First-principles data

* wurtzite Al0.67Sc0.33N(0001) thin-film capacitor with its top and bottom V(001) electrodes shorted together, 8 cation planes thick, ordered alloy with zigzag chains of the rarer cation, bcc V strained to fit the film, single domain, planes counted from the interface that the polarization points away from: r²SCAN+rVV10 (remark: not checked against measurements; the electrode is strained by up to 5.4%; an interface reacted) Fermi-level density of states of cation layer 7 0.033 per eV per cation, Fermi-level density of states of cation layer 8 0.090 per eV per cation
* amorphous InGaZnO4 (cooled at 270 K/ps), Zn atom (bonded to 5 O at 1.93 to 2.50 Å), defect-free, quenched sample 2: r²SCAN with semicore states (remark: such values missed their lab check; a learned potential made the glass) ⁶⁷Zn quadrupolar coupling constant C_Q 25.9 MHz
* amorphous In-Ga oxide (In:Ga = 1:2), O atom (bonded to 1 In and 2 Ga; 2.66 Å from the defect) at interstitial H (charge +1; as a hydroxyl; nearest metals Ga at 2.3 Å, In at 2.5 Å, In at 2.5 Å, Ga at 2.7 Å and Ga at 2.9 Å): r2SCAN meta-GGA (remark: such values missed their lab check; a learned potential made the glass) electric quadrupole coupling constant C_Q of the O-17 nucleus 5.00 MHz, EFG tensor asymmetry 0.58
* ZrO2(-111) (monoclinic, fluorinated surface, 18.0 F/nm²), reaction ZrBr* + 3 F* → Zr vacancy + ZrF3Br(g) at a top Zr atom (originally bonded to already come out onto the surface, 6.4 Å from its site, and has 6 F), rebuilt surface geometry, in-plane cell area 1.33 nm²: r²SCAN+rVV10 (remark: not checked against measurements; a state may be metastable; the surface has many rebuilt forms, and lower ones may exist; the surface is metastable, as it has a lower form) desorption energy (E_des) of the etch product 2.50 eV